At the HSE06 hybrid DFT level, P at the N position in GaN (charge +1, spin 1/2, about C1 symmetry, nucleus: Ga with 3 N at 1.93 Å and 1 P at 2.23 Å, 2.23 Å from the atom with the most spin) shows an e²qQ/h for ⁶⁹Ga of 13.6 MHz, an asymmetry parameter η of 0.14, a site spin magnetisation (Voronoi-cell integration) of -0.002 electrons, a PAW-sphere s spin population of the atom of -0.003 electrons, a local p-channel spin population (PAW-sphere projection) of -0.005 electrons and an integrated d spin density inside the atomic PAW sphere of 0.004 electrons.